formula	space group	system	functional	remark	A_iso(²⁹Si) [MHz]	anisotropic ²⁹Si hyperfine constant b (A∥ = a + 2b) [MHz]
diamond cubic Si	Fd-3m	Ni on Si's site, charge -1, spin 1/2, about Cs symmetry, nucleus: Si with 4 Si at 2.36 Å, 5.98 Å from the atom with the most spin, mean of 2 alike	hybrid DFT (HSE06)	not the lowest state that a search found; the ground state is unsure; the isotropic part lacks core polarization	-20.0	-2.94
beta-Si3N4	P6_3/m	H-Ti pair (H(i)–Ti(Si)), charge 0, spin 1/2, about Cs symmetry, nucleus: Si with 4 N at 1.73 to 1.74 Å, 4.64 Å from the atom with the most spin	hybrid DFT (HSE06)	the isotropic part lacks core polarization	-4.28	-0.39
4H-SiC	P6_3mc	B-B pair (B(Si)–B(C)), 4H polytype, charge -1, spin 1/2, on the hexagonal site of Si and the quasi-cubic site of C, about Cs symmetry, nucleus: Si with 3 C at 1.89 to 1.91 Å and 1 B at 1.94 Å, 1.94 Å from the atom with the most spin	DD-PBE0 on HSE06 geometries	the isotropic part lacks core polarization	13.2	-0.82